r²SCAN+rVV10 gives one Cl adatom on the S-terminated face of free-standing Janus WSSe monolayer (2H phase) (remark: not checked against measurements) a binding energy of the free neutral atom to the sheet (positive if bound) of 0.86 eV.
HSE06 hybrid DFT predicts that freestanding 1T-ZrSe2 monolayer with one In adatom (remark: depends on the cell's size; not checked against measurements) has a binding energy of the free neutral atom to the sheet (positive if bound) of 2.10 eV.
rev-vdW-DF2 predicts that an adatom of N on free-standing monolayer GaSe (remark: the same atoms are lower as another defect; not checked against measurements) has a binding energy of the free neutral atom to the sheet (positive if bound) of 1.70 eV.